Simulation summary

tetragonal ScNiSr2PO3 (P4/nmm) was studied in r2SCAN, where its states at the Fermi level equals 0.18 per eV per atom.
orthorhombic Au8Ag3Sr3 (Immm) was studied in r2SCAN, where its states at the Fermi level equals 0.27 per eV per atom.
orthorhombic In2Pd2Ca3 (Pbcm) was studied in r2SCAN, where its states at the Fermi level equals 0.42 per eV per atom.
Within r2SCAN, monoclinic In2Nb5Ti4 (C2/m) is found to have a states at the Fermi level of 0.87 per eV per atom.
Within r2SCAN, orthorhombic GaZn3Y3 (Imm2) is found to have a states at the Fermi level of 0.75 per eV per atom.
cubic EuLiFr2At6 (Fm-3m) was studied in r2SCAN+rVV10, where its states at the Fermi level equals 0.76 per eV per atom.
Within r2SCAN+U, rhombohedral Mn2K3O8 (R-3m) is found to have a states at the Fermi level of 0.29 per eV per atom.
tetragonal NbSrBaO4 (I4mm) was studied in r2SCAN, where its states at the Fermi level equals 0.25 per eV per atom.
orthorhombic MoNb3Ta2 (Cmmm) was studied in r2SCAN, where its states at the Fermi level equals 1.17 per eV per atom.
Within r2SCAN, orthorhombic In2IrLa5 (Pbam) is found to have a states at the Fermi level of 0.94 per eV per atom.
Within r2SCAN, tetragonal CuPtSr2N (P4/mmm) is found to have a states at the Fermi level of 0.21 per eV per atom.
monoclinic Sn2Co (C2/m) was studied in r2SCAN, where its states at the Fermi level equals 0.40 per eV per atom.